| compound | space group | case | theory | remark | result |
|---|---|---|---|---|---|
| intermetallic YCuIn | P-62m | - | DFT (LDA) | doubtful: it includes the strain energy of another functional's geometry | formation energy from the elements -0.5 eV atom⁻¹ |
| intermetallic BaRh2In(10-10) slab | P6_3/mmc | 12.0 Å thick film | DFT-PBEsol | - | surface energy γ 1.3 J m⁻² |
| yttrium palladium antimonide (YPd2Sb) | - | (11-20)-oriented slab, thickness t ≈ 11 Å (ordered-cell indices), Au substitution at the outermost Pd sites | DFT-PBEsol | - | electronic DOS in a window of about ±0.2 eV centered on the Fermi energy 0.570 states/eV per atom |
| barium magnesium phosphide (Ba2MgP2) | Ibam | neutral native Mg interstitial (Mg_i), 30-atom supercell, elemental reference states | DFT-r2SCAN | - | E_f 1.9 eV |
| intermetallic Pd3In | Pm-3m | Pd-site Fe (FePd), 1 of 24 replaced | DFT-HSE06 | - | energy of substitution -0.4 eV |
| lanthanum lutetium oxide (LaLuO3) | Pnma | Lu-site Ti (TiLu), 1 of 8 replaced | r2SCAN+rVV10 | doubtful: it includes the strain energy of another functional's geometry | energy of substitution 1.8 eV |
| copper germanide (Cu7Ge) | Fm-3m | - | r2SCAN+SOC | doubtful | electronic DOS in a window of about ±0.4 eV centered on the Fermi energy 0.292 states/eV per atom |
| η-AuSn4(001) slab | Ccce | 6.5 Å thick film | DFT-r2SCAN | - | calculated electronic band gap 0.0 eV |